Zr₃TaN₂ (Cmcm) by SevenNet-0 (machine-learned potential) (remark: without LO-TO splitting) → highest-frequency Γ mode without LO–TO splitting 506 cm⁻¹